Si(OEt)4 adsorbed on amorphous HfO2 with 6.7 F per nm², molecular adsorption, coverage 0.84 nm⁻² by r2SCAN+rVV10 (remark: one small patch, and a learned potential made the glass; the surface is metastable, as it has a lower form) => surface preparation energy (distortion to the adsorption geometry) 0.46 eV, molecular deformation energy on adsorption 0.48 eV, adsorbate-slab interaction energy, excluding deformation energies -3.34 eV, non-local van der Waals contribution to the adsorption energy -0.83 eV
clean (010) face of orthorhombic NiSi (Pnma, shortest axis b), C atom (bonded to 3 H and N; one of 6 alike) of intact adsorbed ZrCp(NMe2)3, at a coverage of 0.44/nm² by r2SCAN on r2SCAN+rVV10 geometries (remark: the thin slab distorts; the surface is metastable, as it has a lower form; partly dissociated, with a bond stretched by over 18%) => ground-state Bader charge of C 0.37 e, highest minus lowest initial-state C 1s core-level shift (CLS) among like atoms 0.56 eV
layered hexagonal (held flat) AlN with C on 4.17% of the anion sites and O on 4.17% of the anion sites, Al48C2N44O2 periodic cell, no epitaxial constraint, relaxed lattice by DFT-PBEsol (remark: not checked against measurements) => a-axis length 3.304 angstrom, unit-cell dimension along the c axis 4.164 angstrom
monolayer In2SSe2 in the α-In2Se3 structure with atomic sequence Se–In–S–In–Se from bottom to top, relaxed from polar initial positions, fourfold metal on the lower side, sixfold on the upper by DFT-PBEsol (remark: not checked against measurements) => lattice constant 3.983 angstrom, thickness d (outermost atomic plane to outermost atomic plane) 6.55 angstrom, Δz of the middle anion above the metals' average 0.415 angstrom, 2D sheet polarization normal to the plane (positive toward the top) -12.20 pC/m, electrostatic potential jump across the slab, top minus bottom vacuum -1.378 V
clean ZrN(100) surface, ordered monolayer of the carboxylic acid C11H5F17O2 (R-COOH → RCOO* + ½ H2, R = 1H,1H,2H,2H-perfluorodecyl), 2-molecule cell, 3.82 molecules/nm² by r2SCAN+rVV10 on rev-vdW-DF2 geometries (remark: this kind of calculation missed its lab check; such changes were mostly too negative) => ΔΦ 2.24 eV
bare Ge(100), with buckled dimers (p(2×2)), O atom (bonded to C; O-C 1.14 Å; one of 5 alike) of intact adsorbed dicobalt hexacarbonyl tert-butylacetylene, coverage 0.78 per nm² by HSE06 ΔSCF on r2SCAN+rVV10 geometries (remark: its lab check passed, but had no case like this; partly dissociated, with a bond stretched by over 18%; less sure, as electrons probably drifted into a level that the hole pulls down) => O 1s core-level binding energy (CLBE, from the surface's pre-adsorption vacuum level, aligned to one measured peak) 538.37 eV
loss of H from SiH2Cl2* giving SiHCl2* + H* on Si-terminated MnP-type RhSi(011), axes b < a < c, pre-dosed with 12.6 Si per nm², A = 1.58 nm² by RPBE//rev-vdW-DF2 (remark: the search may have missed a lower arrangement of the layer; the reactant is unbound in this method, so this means little) => activation barrier relative to the adsorbed reactant 0.63 eV
single W adatom at a close-packed step on vicinal Nb(110) by DFT-PBEsol (remark: the same calculation in r2SCAN+rVV10 missed its lab check on metal adatoms; one such structure, met by chance) => Ead from the free atom, after surface incorporation or rearrangement -8.335 eV
amorphous oxide with a metal composition of In:Ga:Zn = 3:1:2, In atom (bonded to 5 O; 3.59 Å from the defect) at interstitial H (charge -1; as H on metal; nearest metals In at 1.8 Å, Zn at 2.0 Å, Ga at 2.7 Å, In at 2.8 Å and Zn at 2.9 Å) by DFT-r2SCAN (remark: not checked against measurements; a learned potential made the glass; usually not the lowest form at this charge; includes a lasting rearrangement of the glass; without the cell's charged background, about 0.2 eV higher per unit of positive charge; with the core hole its sign may differ) => initial-state contribution to the In 1s binding energy shift from the average over In atoms in the defect-free film -0.17 eV, In 1s BE shift (initial state only, same atom, defective minus pristine) -0.02 eV
CuInP2S6-type monolayer of CuGaP2S6 in its polar form, the polar form is taken with its dipole pointing up, doped by two symmetric gates, carriers at 300 K, atoms held fixed, steps are vacuum above minus below, each extrapolated to the plane midway between the outermost atoms by r2SCAN+rVV10 (remark: not checked against measurements) => electrostatic potential jump at a sheet hole density of 10×10¹³ cm⁻² 533.9 mV, electrostatic potential jump at a sheet hole density of 3×10¹³ cm⁻² 508.2 mV, electrostatic potential jump at a sheet hole density of 1×10¹³ cm⁻² 489.4 mV, potential step at zero carrier density 472.3 mV, potential step ΔV at 1×10¹³ cm⁻² electron doping 462.7 mV, potential step ΔV at 3×10¹³ cm⁻² electron doping 443.9 mV
gas-phase dissociative ionization e⁻ + RhCp(NCMe) → Rh(NCMe)⁺ (rearranged) + Cp + 2 e⁻, NCMe: acetonitrile by r2SCAN-D4//ωB97X-D3(BJ) (remark: not checked against measurements) => thermodynamic threshold energy at 0 K 10.09 eV
Et3Ga on the bare (111) face of Al, molecular adsorption, coverage 0.91 nm⁻² by r2SCAN+rVV10 (remark: at best metastable, as a reacted form is lower in r2SCAN+rVV10) => ΔΦ_ads -0.10 eV
sapphire (Al2O3), defect pair of a fluorine-on-oxygen substitution and a chlorine-on-oxygen substitution (FO–ClO), charge +1, spin 1/2, about C1 symmetry, nucleus: O with 4 Al at 1.85 to 1.98 Å, 1.85 Å from the atom with the most spin by DFT-HSE06 (remark: this charge is never the stable one) => oxygen-17 hyperfine interaction tensor eigenvalue closest to zero -51.5 MHz, ¹⁷O principal hyperfine coupling constant (middle by magnitude) -51.6 MHz, principal component of A(¹⁷O) with the largest absolute value -62.4 MHz, core spin-polarisation contribution to A_iso(¹⁷O) 1.71 MHz
zinc-blende GaAs (F-43m), interstitial Ti, charge +2, spin 1, about C3v symmetry, nucleus: As with 4 Ga at 2.38 to 2.47 Å, 5.05 Å from the atom with the most spin, mean of 3 alike by r2SCAN on HSE06 geometries => CQ(⁷⁵As) 50.9 MHz, atomic spin population (Voronoi partitioning) -0.002 electrons
am-Ga2O3, O atom (bonded to 4 Ga; 3.63 Å from the defect) at an O vacancy (charge 0; the missing O was bonded to 3 Ga; nearest metals Ga at 1.7 Å, Ga at 1.7 Å, Ga at 2.1 Å, Ga at 3.1 Å and Ga at 3.2 Å) by DFT-r2SCAN (remark: not checked against measurements; a learned potential made the glass; with the core hole its sign may differ) => initial-state contribution to the O 1s binding energy shift from the average over O atoms in the defect-free film 0.12 eV, O 1s BE shift (initial state only, same atom, defective minus pristine) -0.09 eV
fluorinated (-111)-oriented slab of monoclinic HfO2 with 18.3 × 10¹⁴ fluorine atoms per cm², reaction Hf* + 4 F* + 2 NH3(g) → Hf vacancy + HfF2(NH2)2(g) + 2 HF(g) at a top Hf atom (originally bonded to 6 F; already out on the surface, 6.3 Å from its lattice site), for a reconstructed variant of the surface, lateral cell area 1.31 nm² by ωB97M-V//r2SCAN+rVV10 (remark: r2SCAN+rVV10 missed its lab check on which materials etch; the surface has many rebuilt forms, and lower ones may exist; the surface is metastable, as it has a lower form) => energy change of the overall reaction per etched atom 4.90 eV
breaking of the Si-O bond in a cluster model of SiO2, Si(OSiH3)F2-OSiH3, on reaction with OH⁻ in the aqueous phase, with 6 extra explicit water molecules and 1 M etchant, via an associative route other than the lowest route identified by ωB97M-V/C-PCM//B3LYP-D4 (remark: this method missed its lab check) => activation free energy at 25 °C (largest rise from the reactants or any earlier minimum) 65.6 kJ mol⁻¹
OH-terminated 4H-SiC(0001), one OH per outermost Si atom, ordered monolayer of the aminosilane C15H35NOSi (O-H* + R-SiMe2(NMe2) → O-SiMe2R* + HNMe2, R = 11-hydroxyundecyl), 1-molecule cell, 3.05 molecules/nm² by r2SCAN+rVV10 on rev-vdW-DF2 geometries (remark: not checked against measurements; on the hexagonally stacked one of this polytype's two terraces) => energy of reaction per attached molecule starting from the unfunctionalised substrate and the gas (negative if downhill) -0.99 eV
gaseous AsH2(OMe), name: methoxyarsine by G0W0@ωB97X-D3(BJ)//ωB97X-D3(BJ) => electron binding energy of occupied level 1, numbered downward from the highest with degenerate levels taken together 10.4 eV, electron binding energy of occupied level 2, numbered downward from the highest with degenerate levels taken together 10.7 eV, electron binding energy of occupied level 3, numbered downward from the highest with degenerate levels taken together 11.8 eV, electron binding energy of occupied level 4, numbered downward from the highest with degenerate levels taken together 13.2 eV, electron binding energy of occupied level 5, numbered downward from the highest with degenerate levels taken together 15.5 eV, electron binding energy of occupied level 6, numbered downward from the highest with degenerate levels taken together 15.7 eV
the reaction Co(iPr-amd)2(g) + CH3CH(CH3)OH(g) → Co(s) + 2 HiPr-amd(g) + CH3C(CH3)O(g), HiPr-amd: N,N'-diisopropylacetamidine, iPr-amd: N,N'-diisopropylacetamidinate by r2SCAN+rVV10//rev-vdW-DF2 (remark: this method missed its lab check, putting depositions too far uphill) => reaction energy without zero-point or thermal corrections -0.51 eV, reaction free energy at 200 °C with each gas at 1 bar -1.60 eV, reaction free energy at 300 °C with each gas at 1 bar -1.81 eV, reaction free energy at 400 °C with each gas at 1 bar -2.02 eV
amorphous Ga-Zn oxide (Ga:Zn = 1:5), O atom (bonded to 1 Ga and 2 Zn; 2.98 Å from the defect) at an O vacancy holding one H (charge -1; as H on metal; the missing O was bonded to 1 Ga and 3 Zn; nearest metals Ga at 1.6 Å, Zn at 1.8 Å, Zn at 2.1 Å, Zn at 2.7 Å and Ga at 3.2 Å) by DFT-r2SCAN (remark: not checked against measurements; a learned potential made the glass; metals trap two of the electrons, and in HSE06 such forms are almost never as stable as charge +1; without the cell's charged background, about 0.2 eV higher per unit of positive charge; with the core hole its sign may differ) => initial-state contribution to the O 1s binding energy shift from the average over O atoms in the defect-free film -0.34 eV, O 1s BE shift (initial state only, same atom, defective minus pristine) -0.06 eV
monoclinic ZrO2 (P21/c), Ir on Zr's site, net spin 1 μB at charge 0 and 0 μB at charge -1 by HISS (remark: such values missed their lab check) => PL FWHM (0 K, electron capture, initial charge 0) 0.55 eV
bulk GaSb (F-43m) in which C substitutes for 6.25% of the Ga (N_C = 1.1×10²¹ cm⁻³), periodic doping, neutral charge state, lattice vectors held at pristine r2SCAN+rVV10 values, SOC off by HSE06 on r2SCAN geometries (remark: not checked against measurements; its carriers are neither clearly free nor bound; the conduction band edge is ill-defined) => doping-induced shift of the lowest sublevel of the split conduction band edge (majority spin) -1.025 eV, fraction of the majority-spin conduction-band-edge spectral weight in the lowest of its split levels 51 %, doping-induced shift of the second-lowest majority-spin CBM sublevel 0.519 eV, spectral weight of the second-lowest CBM-derived level (majority spin) 32 %, doping-induced shift of the third-lowest level into which the conduction band edge splits, majority spin 0.987 eV, percentage spectral weight of the third-lowest split CBM level, majority-spin channel 13 %
MgO (Fm-3m), F on O's site next to F on O's site, charge +1, spin 1/2, about D2h symmetry, nucleus: O with 6 Mg at 2.09 to 2.14 Å, 2.09 Å from the atom with the most spin, mean of 4 alike by PBEsol on HSE06 geometries (remark: this charge is never the stable one; the sign means little, as η is near 1) => e²qQ/h for ¹⁷O -0.51 MHz